Simulation summary

orthorhombic TaNi5 (Cmmm)
functional: HISS
electronic density of states near the Fermi level (within about 0.2 eV): 0.389 states/eV per atom

rhombohedral CaPd2Sn (R-3m)
functional: LDA (VWN)
electronic density of states near the Fermi level (within about 0.2 eV): 0.505 states/eV per atom
average vF: 7.072 10⁵ m/s